DFT results

Au<sub>5</sub>NiAs (P4/mmm, no. 123) by MACE-MPA-0 (machine-learned potential) => ΔE<sub>f</sub> 0.14 eV per atom
Ca<sub>5</sub>MgIr<sub>2</sub>O<sub>12</sub> (P1, no. 1) by DFT (PBEsol) => ΔE<sub>f</sub> -2.17 eV per atom
Be<sub>2</sub>SnPbPAs<sub>3</sub> (P1, no. 1) by DFT (PBEsol) => ΔE<sub>f</sub> -0.08 eV per atom
Ba2CdSeO6 (Fm-3m) by r2SCAN meta-GGA => ΔE<sub>f</sub> -1.95 eV per atom
Ru<sub>2</sub>Rh<sub>3</sub>Ag<sub>3</sub> (Pmm2, no. 25) by DFT (PBEsol) => ΔE<sub>f</sub> 0.42 eV per atom
MgHgS<sub>2</sub> (P3m1, no. 156) by RPA@r2SCAN => ΔE<sub>f</sub> -1.00 eV per atom
MnPt<sub>6</sub>In (P4/mmm, no. 123) by PET-OMat-S (machine-learned potential) => ΔE<sub>f</sub> -0.36 eV per atom
Ca4ZnCu5Al2 (Amm2) by DFT (PBEsol) => ΔE<sub>f</sub> -0.21 eV per atom